r2SCAN meta-GGA predicts that rhombohedral Sc₄Ni₂RhGa (R3̄m, no. 166) has a worst-axis ρ0λ of 25.4 ×10⁻¹⁶ Ω m².
r2SCAN meta-GGA predicts that orthorhombic Ba₄Pd₃Cu (Pmm2, no. 25) has a worst-axis ρ0λ of 33.3 ×10⁻¹⁶ Ω m².
r²SCAN+rVV10 gives orthorhombic La₄PSe₃ (Cmmm, no. 65) a worst-axis ρ0λ of 23.0 ×10⁻¹⁶ Ω m².
r2SCAN meta-GGA predicts that tetragonal Ca₂MgAu₄Sn₃ (P4̄m2, no. 115) has a worst-axis ρ0λ of 16.4 ×10⁻¹⁶ Ω m².
r2SCAN meta-GGA gives monoclinic Y₃Pd₄Al₇ (C2/m, no. 12) a worst-axis ρ0λ of 38.3 ×10⁻¹⁶ Ω m².
r2SCAN meta-GGA gives tetragonal VNi₄Ga₃ (P4/mmm, no. 123) a worst-axis ρ0λ of 19.0 ×10⁻¹⁶ Ω m².
r2SCAN meta-GGA gives orthorhombic Ti₅TaIr₆ (Immm, no. 71) a worst-axis ρ0λ of 19.2 ×10⁻¹⁶ Ω m².
r2SCAN meta-GGA gives tetragonal BaGaAsF (P4/nmm, no. 129) a worst-axis ρ0λ of 740 ×10⁻¹⁶ Ω m².
r2SCAN meta-GGA gives orthorhombic ScCuB (Cmcm, no. 63) a worst-axis ρ0λ of 54.7 ×10⁻¹⁶ Ω m².
r2SCAN meta-GGA predicts that trigonal Cs₂PtHg (P3̄m1, no. 164) has a worst-axis ρ0λ of 114 ×10⁻¹⁶ Ω m².
r2SCAN meta-GGA gives monoclinic Mg₈Ir₂Ga (C2/m, no. 12) a worst-axis ρ0λ of 27.4 ×10⁻¹⁶ Ω m².
r2SCAN meta-GGA gives CuPuZrS4 (Imma) a worst-axis ρ0λ of 224 ×10⁻¹⁶ Ω m² and a current spin polarization of 12 %.
r2SCAN meta-GGA predicts that HoOsB2 (Pnma) has a worst-axis ρ0λ of 36.7 ×10⁻¹⁶ Ω m².
r2SCAN meta-GGA gives trigonal LaMgCu₂Zn₂ (P3̄m1, no. 164) a worst-axis ρ0λ of 23.4 ×10⁻¹⁶ Ω m².
r²SCAN+rVV10 predicts that monoclinic La₅Se₅S₂ (C2/m, no. 12) has a worst-axis ρ0λ of 234 ×10⁻¹⁶ Ω m².
r2SCAN meta-GGA gives orthorhombic Ba₃RuN₃ (Cmcm, no. 63) a worst-axis ρ0λ of 378 ×10⁻¹⁶ Ω m².